Computed values

PBEsol on r2SCAN geometries gives substitutional Sn on the Ta site in amorphous TaC (sample mean, one value per site) (remark: not checked against measurements; a learned potential made the glass; some hops don't start from their lowest state; other atoms move most in some hops; some hops end in hardly any well; only 2 sites gave a value; sites were chosen for an easy hop of the host's atom) a migration energy for exchange with a neighbouring Ta vacancy of 0.92 eV and a ΔEa vs Ta self-diffusion, vacancy hop (barrier difference − binding) of -1.55 eV.
r2SCAN-D4//ωB97X-D3(BJ) predicts that the gas-phase dissociation Si(OMe)3(OiPr) → Si(OMe)3 + OiPr (remark: not checked against measurements) has a BDE(0 K) of 5.06 eV.
RPBE//rev-vdW-DF2 predicts that CH3C(O)CHC(CH2)O* + O* -> CH2C(O)CHC(CH2)O* + OH* on Co (0001) (remark: not checked against measurements) has an energy of reaction with all species adsorbed separately of 0.38 eV.
r2SCAN on r2SCAN+rVV10 geometries gives a surface O atom (bonded to H and Zn, and to Ga of the adsorbate; donating an H bond to O; 0.4 Å above the adsorbate-free surface's top heavy atom) beside the adsorbed product of the step O-H* + GaMe3 → O-GaMe2* + CH4 on hydroxylated wurtzite ZnO(0001) surface with 5.6 OH per nm² in bridge sites (at a coverage of 0.92/nm²) (remark: the slab has an unscreened polarization field; the product may have lower forms) a ground-state Bader charge of O of -1.31 e and an O Bader charge (core-hole state, incl. hole charge) of -1.02 e.
optB88-vdW on rev-vdW-DF2 geometries predicts that an ordered monolayer of the alkyne C10H18 (R-C≡CH → RCC* + ½ H2, R = octyl) on bare Au(111) (4.58 molecules per nm², 1 per cell) (remark: this kind of calculation missed its lab check; such changes were mostly too negative; noisy by about 0.05 eV; without the herringbone reconstruction) has a work function difference (coated minus uncoated) of -2.14 eV.
scalar-relativistic r2SCAN predicts that a pair of neutral O and Kr atoms in vacuum (lowest state identified, spin-unrestricted SCF) has a ⟨S²⟩ value at R = 1.6 Å of 0.00, a ⟨S²⟩ value at R = 1.8 Å of 0.00, a ⟨S²⟩ value at R = 2 Å of 2.01, a ⟨S²⟩ value at R = 2.2 Å of 2.01, a ⟨S²⟩ value at R = 2.4 Å of 2.01 and a ⟨S²⟩ value at R = 2.6 Å of 2.01.
scalar-relativistic r2SCAN predicts that a pair of neutral Be and Ru atoms in vacuum (lowest-energy state found, zero impact parameter, as a function of c.m. collision energy) (remark: not checked against measurements) has a distance of closest approach at 1 eV of 1.466 Å, a distance of closest approach at 3 eV of 1.377 Å, a distance of closest approach at 10 eV of 1.196 Å, a distance of closest approach at 30 eV of 0.986 Å, a distance of closest approach at 100 eV of 0.751 Å and a distance of closest approach at 300 eV of 0.542 Å.
rev-vdW-DF2 predicts that solid Sn(PMe3)2Cl4 (molecular crystal, space group P21/c, 2 formula units per primitive cell) (remark: this method missed its lab check on differences between like compounds) has a vibrational zero-point energy of the vapour relative to the solid of -3.3 kJ mol⁻¹.
LDA on r2SCAN+rVV10 geometries predicts that a free-standing (101) film of 8 cation layers cut from tetragonal (P42/nmc) HfO2 (indexed on a 3.6 × 3.6 × 5.2 Å cell, in-plane lattice relaxed, with areas as cut, bare) (remark: not checked against measurements) has an energy of the parent bulk crystal relative to the bulk monoclinic (P21/c) phase of 114.6 meV per cation.
r2SCAN gives a Zn atom (bonded to 4 O; 3.59 Å from the defect) at an O vacancy holding two H (charge +2; as one H on metal and a hydroxyl; the missing O was bonded to 3 Ga; nearest metals Ga at 1.6 Å, Ga at 2.1 Å, Ga at 2.7 Å, Ga at 2.9 Å and In at 3.4 Å) in a-InGaZnO4 cooled at a rate of 3 × 10¹² K/s (remark: not checked against measurements; a learned potential made the glass; includes a lasting rearrangement of the glass; without the cell's charged background, about 0.2 eV higher per unit of positive charge; with the core hole its sign may differ) an initial-state zinc 1s core-electron binding energy minus its mean value in the film without defects of -0.16 eV and a Zn 1s binding energy shift without final-state effects, relative to the same atom in the absence of the defect of 0.02 eV.
HISS predicts that H interstitial in amorphous In-Ga-Zn-O (In:Ga:Zn = 2:1:2) (sample #4 (161 atoms), Fermi level at the CBM, relative to ½H2) (remark: a learned potential made the glass; not checked against measurements; corrected for the glass's own relaxation) has a formation energy of the most favorable site in the +1 charge state of -1.26 eV.
ωB97M-V//ωB97X-D3(BJ) gives the gas-phase dissociative ionization e⁻ + CrO2 → CrO⁺ + O + 2 e⁻ (remark: not checked against measurements; unsure, as CCSD(T) disagrees) a reaction threshold energy from thermochemistry at 0 K of 13.07 eV.
r2SCAN ΔSCF on r2SCAN+rVV10 geometries gives a Si atom (in ClH2Si; bonded to 2 H and Cl, and to 3 Cu of the surface) of the adsorbed product of the step SiH2Cl2 → SiH2Cl* + Cl* on uncovered (111) face of copper (at a coverage of 1.14/nm²) (remark: its lab check passed, but had no case like this; the product may have lower forms) a BE(Si 2p3/2) relative to the Fermi edge with single-line experimental calibration of 100.26 eV.
PBE0-D3(BJ)//ωB97X-D3(BJ) predicts that the gas-phase dissociative electron attachment e⁻ + TeCl(NHMe) → TeCl⁻ + NHMe (remark: not checked against measurements) has a reaction threshold energy from thermochemistry at 0 K of -0.13 eV.
r2SCAN+rVV10 predicts that Si(111), each top Si atom capped by one H, after adsorption of 3.5 HCl nm⁻² (lateral cell area of 1.15 nm²) (remark: a rebuilt layer, which a real surface needn't reach; from a provisional projection) has a mean ICOHP of the intact Si–Si back bonds before modification, for surface Si bonded to 1 H of the added atoms of -5.54 eV and a final-state average ICOHP of the unbroken back bonds to Si of surface Si atoms having 1 added H neighbours of -5.60 eV.
r2SCAN predicts that Cl at an interstitial site in amorphous Ga-Zn oxide (Ga:Zn = 2:1 at. ratio) (site where it sits as a chloride ion in charge state -1, Cl bonded to Zn at 2.29 Å and Ga at 2.42 Å, EF at the CBM, relative to ½Cl2) (remark: a learned potential made the glass; not checked against measurements; one site in one model) has a defect formation energy, q = -1 of -1.16 eV.
rev-vdW-DF2 gives Mo(N(CH3)2) adsorbed on Si-terminated hexagonal MoSi2(10-11) a total net Bader charge summed over the adsorbate atoms of 0.20 e, a ΔWF on adsorption, 1.07 nm² per adsorbate of -0.90 eV and a highest unscaled harmonic adsorbate frequency ω_max of 3011 cm-1.
ωB97M-V//ωB97X-D3(BJ) predicts that the gas-phase protolysis MoCp(CO)2(NO) + CH3OH → Mo(CH3O)(CO)2(NO) + CpH (remark: this method missed its lab check on transition metals' reaction enthalpies) has a heat of reaction ΔH at 298 K of 143.3 kJ mol⁻¹, a Gibbs free energy of the products relative to the reactants at 100 °C and 1 bar of 136.1 kJ mol⁻¹, a Gibbs free energy of the products relative to the reactants at 200 °C and 1 bar of 134.5 kJ mol⁻¹, a Gibbs free energy of the products relative to the reactants at 300 °C and 1 bar of 133.0 kJ mol⁻¹ and a Gibbs free energy of the products relative to the reactants at 400 °C and 1 bar of 131.6 kJ mol⁻¹.
r2SCAN+rVV10//rev-vdW-DF2 gives the reaction SiF2* → SiF* + F* on Si-terminated C49-TiSi2(021) (axes a < c < b) (remark: not checked against measurements) an energy of reaction with all species adsorbed separately of -0.09 eV.
PBE0-D3(BJ)/SMD//B3LYP-D4 with 12 explicit outer waters predicts that the complexation of aqueous [Si(OH)4] by C2H5NO2 to form [Si(C2H4NO2)(OH)3] with loss of H2O (ligand, in any protonation state: glycinate) (remark: not checked against measurements, and ωB97M-V/SMD's mean absolute error on binding constants is 1.8 log units) has a decimal logarithm of the equilibrium constant K at 25 °C of -9.6.
HSE06 on r2SCAN geometries gives an In atom (bonded to 5 O; to 4 O without the defect; 3.32 Å from the defect) at interstitial H (charge +1; as a hydroxyl; nearest metals Zn at 2.5 Å, Zn at 2.5 Å, In at 2.7 Å, In at 2.9 Å and Zn at 3.1 Å) in a-InZnO (In:Zn = 1:2) (remark: such values missed their lab check, which had only other elements; a learned potential made the glass; includes a lasting rearrangement of the glass) a C_Q(¹¹⁵In) of -170 MHz.
RPBE gives iridium replacing ruthenium in B2 RuAl (Pm-3m, No. 221) (remark: not checked against measurements) a relaxation volume of 0.0 Å^3, a rate of change of formation energy with (001) in-plane biaxial tensile strain of 0 meV/% and a ∂E_form/∂ε for [100] uniaxial loading with free lateral relaxation, tensile strain positive of 0 meV/%.
HSE06-D3//r2SCAN+rVV10 gives AlCl3 adsorbed on the clean α-MoO3(010) surface (molecular adsorption, coverage 0.77 nm⁻²) (remark: not checked against measurements; counts from the monomer, though the vapour can be largely dimers) an Ead (negative values indicate attraction to the surface) of -1.09 eV.
PBEsol gives the planar-constrained layered hexagonal phase of Al0.67Sc0.33N with 4.17% of the cations replaced by Mg and 4.17% of the anions by O (no applied stress, one SQS realization with cell contents Al30Sc16Mg2N46O2) (remark: not checked against measurements) a unit-cell parameter a of 3.438 Å and a c-axis lattice parameter of 4.290 Å.
rev-vdW-DF2//r2SCAN+rVV10 predicts that the reaction H(g) → H(surface) on Rh(111) surface carrying 1.3 adsorbed hydrogen atoms per nm², with no termination before adsorption (lateral cell area of 0.75 nm²) (remark: r2SCAN+rVV10 missed its lab check; its electronic state is in doubt; r2SCAN+rVV10's magnetism here may be an artefact) has an avg. reaction energy, zero to current coverage of -2.96 eV.
detailed balance with unit sticking on optB88-vdW//rev-vdW-DF2 predicts that BH2N(CH3)2 adsorbed on the Mo(110) surface (remark: the same calculation in rev-vdW-DF2 missed its lab check on binding energies) has a log10(k_des/s⁻¹) at 200 °C of -7.2, a log10(k_des/s⁻¹) at 300 °C of -2.8 and a log10(k_des/s⁻¹) at 400 °C of 0.2.
B3LYP-D4/C-PCM with 12 explicit outer waters gives aqueous [Te(C3H2O4)(OH)5]⁻ (octahedral, singlet, ligand bound by 1 carboxyl O; ligand, in any protonation state: malonate) a mean coordination bond length ⟨Te–O(carboxyl)⟩ of 2.074 Å, a mean Te–O(hydroxido) bond length of 1.953 Å, a number of hydrogen bonds donated to outer-sphere water molecules of 3 and a number of H-bonds accepted by the solute from the outer waters of 7.
a collision-limit estimate on ωB97M(2)//PBE0-D3(BJ) predicts that the gas-phase reaction Si(OMe)3(SMe) → Si(OMe)3 + SMe (remark: not checked against measurements) has an upper-bound log10 k(p→∞) at 200 °C, with k in s⁻¹ of -24.5, an upper-bound log10 k(p→∞) at 300 °C, with k in s⁻¹ of -16.9 and an upper-bound log10 k(p→∞) at 400 °C, with k in s⁻¹ of -11.6.
ωB97M-V//r2SCAN+rVV10 with a CCSD(T) cluster correction gives the reaction Ge-H* + BCl3 → Ge-BCl2* + HCl (ligand exchange on a hydrogen-ended surface) on H-terminated Ge(100)-(2×1) with one H per dimer atom (1.28 nm² slab cell) (remark: not checked against measurements) a reactant adsorption energy (negative if bound) of -0.23 eV, a reaction energy after desorption of the gaseous product, relative to the separated reactants of 0.40 eV, a reaction energy ΔE, separated reactants → adsorbed products (before desorption) of 0.21 eV and an E_des of the gaseous product of 0.19 eV.
LAK on r2SCAN geometries predicts that an O atom (bonded to 1 In and 2 Ga at 1.83 to 2.16 Å) in a-InGaO (In:Ga = 2:1) (no defects, quench #2) (remark: such values missed their lab check; a learned potential made the glass) has a C_Q(¹⁷O) of 3.11 MHz.
r2SCAN+rVV10 gives wurtzite AlN co-doped with Zn (8.33% of cation sites) and Ti (8.33% of cation sites) ((0001) epitaxial film, +3% biaxial strain, alloy modeled by one Al40Zn4Ti4N48 SQS) an effective coordination number of nitrogen of 3.9 and an average bond length of N of 1.926 Å.
DD-PBE0 + transition-state theory with r2SCAN prefactors gives oxygen vacancy in 1:1:2 amorphous In-Ga-Zn oxide (In:Ga:Zn cation ratio) (average of all samples) (remark: a learned potential made the glass; not checked against measurements) an activation energy of the defect's diffusivity at charge +2, 100 to 400 °C of 1.25 eV.